MgAg5 (P-62m)
functional: OFR2
density of electronic states g(E) within roughly 0.2 eV on either side of the Fermi level: 0.279 states/eV per atom

hexagonal SrGa$_2$P$_2$ (P6$_3$/mmc)
functional: PET-OMat-S (machine-learned potential)
mean atomic volume: 22.9 Å^3/atom